Calculated properties

PW91 run on Sn2HfTiO6 (Amm2) finished: ΔHf = -2.40 eV/atom
DFT (PBE) run on MoW₂Nb₂ (I4/mmm) finished: near-Fermi-level density of states (DOS, window half-width ≈ 0.2 eV) = 0.531 states/eV per atom
DFT-LDA run on Sn₂ZnNi (P3̄m1), -3% equibiaxial strain in (0001), other strain components zero (remark: doubtful) finished: E_strained − E_unstrained = 28.13 meV atom⁻¹
r2SCAN+SOC run on PtCdSeTe (P4/mmm), on the lattice of PtGeSeTe finished: near-Fermi-level density of states (DOS, window half-width ≈ 0.2 eV) = 0.323 states/eV per atom
DFT (PBE) run on Ta₅N₆ (P6₃/mcm), under uniaxial strain of +1% in the [112̄0] direction, other dimensions fixed finished: E_strained − E_unstrained = 1.699 meV atom⁻¹, uniaxial stress (tension positive) = 5.080 GPa
revPBE+SOC run on ordered W₀.₅Mo₀.₅S₂, two-dimensional crystal finished: VBM depth below vacuum = 5.62 eV
DFT-LDA run on ordered Sn₀.₅Si₀.₅C (P6₃mc), under uniaxial strain of -1.5% in the [112̄0] direction finished: computed Eg = 1.44 eV
DFT (PBE) run on InAgSeS (I2₁2₁2₁) finished: lattice constant a = 5.991 Å, cell parameter along the b axis = 6.105 Å, lattice parameter c = 11.80 Å, ρ_calc = 5.135 g/cm3, mean distance to the closest neighbouring atom = 2.561 Å, d_min(S–first shell) = 2.529 Å
r2SCAN meta-GGA run on Al₂Ga₃InN₆ (Pm), under uniaxial strain of +1% in the [010] direction finished: distance from Al to its farthest first-shell neighbor = 1.942 Å, average transverse strain = -0.258 %
DFT (PBE) run on tetragonal WO3 (P4/ncc), +1.5% biaxial strain in the (100) plane (remark: doubtful) finished: electron effective mass = 0.25 m0 [experiment: unstrained WO3 (P21/c): electron mass 0.9 m_e (298 K, approximate value)]
GFN1-xTB (tight binding) run on 6H-SiC (P63mc), +1% uniaxial strain along [11-20], other dimensions held finished: harmonic mean of the directional hole effective masses = 0.892 m0, E_strained − E_unstrained = 1.392 meV atom⁻¹, uniaxial stress (tension positive) = 3.912 GPa [experiment: SiC (6H, P63mc): hole mass 1 m_e (p-type, Hall measurements)]
GFN1-xTB (tight binding) run on ordered Sn₀.₁Ge₀.₉ (Imm2), under uniaxial strain of +1.5% in the [100] direction finished: near-Fermi-level density of states (DOS, window half-width ≈ 0.2 eV) = 0.035 states/eV per atom, E_strained − E_unstrained = 1.421 meV atom⁻¹, uniaxial stress (tension positive) = 1.070 GPa
DFT (PBE) run on NiCoRu₂Si₈ (R3m) (remark: doubtful: it includes the strain energy of another functional's geometry) finished: ΔHf = -0.34 eV/atom
PBE+D3(BJ) run on sodium tetrachloroindate (NaInCl₄) (R3̄m), 1.5 GPa finished: computed Eg = 1.78 eV
WC run on V2MoRu (Fm-3m), at 3 GPa finished: volume = 13.5 Å^3/atom
rSCAN run on PbBa (Cmcm), under biaxial strain of -0.8% in the (001) plane finished: near-Fermi-level density of states (DOS, window half-width ≈ 0.2 eV) = 0.345 states/eV per atom
r2SCAN+rVV10 run on ordered Sr₂AlTa₀.₅Nb₀.₅O₆ (I4/mmm) finished: computed Eg = 1.10 eV
Tersoff (force field) run on Ge₃Si₁₁ (R3m), under uniaxial strain of -1% in the [0001] direction finished: E_strained − E_unstrained = 1.064 meV atom⁻¹, uniaxial stress (tension positive) = -1.656 GPa
DFT-LDA run on LaYO3 (Cm), +1% biaxial strain in the (001) plane finished: lattice constant a = 14.53 Å, cell parameter along the b axis = 3.577 Å, lattice parameter c = 8.743 Å, ρ_calc = 6.176 g/cm3, mean distance to the closest neighbouring atom = 2.262 Å, d_min(O–first shell) = 2.201 Å
MACE-MPA-0 (machine-learned potential) run on NiPtRu₆ (P6̄m2) finished: lowest zone-centre optic mode frequency (negative when imaginary) = 101.4 cm^-1
r2SCAN meta-GGA run on W3Mo2N5 (Cm), +0.5% biaxial strain in the (100) plane finished: near-Fermi-level density of states (DOS, window half-width ≈ 0.2 eV) = 0.497 states/eV per atom, E_strained − E_unstrained = 0.864 meV atom⁻¹, mean in-plane stress (negative in compression) = 2.734 GPa
DFT (PBE) run on ordered Sn₀.₅Ge₀.₅Sb₂S₄ (Cm), keeping the SnGeSb₄Se₈ lattice finished: mean distance to the closest neighbouring atom = 2.502 Å, average distance from the S site to the atoms in its nearest-neighbour shell = 2.843 Å
r2SCAN meta-GGA run on rutile VO2 (P42/mnm) finished: near-Fermi-level density of states (DOS, window half-width ≈ 0.2 eV) = 0.429 states/eV per atom, spin polarisation in the vicinity of the Fermi level = 100 %, maximum local spin moment = 1.104 Bohr magnetons
DFT (PBEsol) run on ordered In₀.₅Al₀.₅P₀.₅As₀.₅ (R3m) (remark: doubtful: it includes the strain energy of another functional's geometry) finished: ΔHf = -0.33 eV/atom
DFT (PBE) run on ordered Zr₀.₅Ti₀.₅PtSi₂ (Pm) finished: near-Fermi-level density of states (DOS, window half-width ≈ 0.2 eV) = 0.357 states/eV per atom
SevenNet-l3i5+D3(BJ) (machine-learned potential) run on Sn₂HfSiO₈ (Cmm2), under uniaxial strain of -2.25% in the [010] direction finished: volume = 11.0 Å^3/atom
PBE+D4 run on ordered InGa₀.₅Al₀.₅Se₃ (P6̄m2) finished: ΔHf = -0.46 eV/atom
DFT (PBEsol) run on La2ScAlO6 (R-3) (remark: doubtful: it includes the strain energy of another functional's geometry) finished: ΔHf = -3.60 eV/atom
DFT (PBE) run on SnO2 (P3221) finished: total (electronic + ionic) dielectric constant = 7.6 [experiment: SnO2 (P42/mnm): static permittivity 9 (ceramic)]
GFN1-xTB (tight binding) run on ordered Si₂.₅Ge₀.₅N₄ (Pm), under biaxial strain of +3% in the (001) plane finished: computed Eg = 3.54 eV
MACE-MPA-0 (machine-learned potential) run on MoTiN₂ (P3̄m1) finished: volume = 9.9 Å^3/atom
GFN1-xTB (tight binding) run on ordered Si₀.₅Ge₀.₅ (Ama2), under uniaxial strain of -2% in the [010] direction finished: computed lowest direct bandgap = 0.253 eV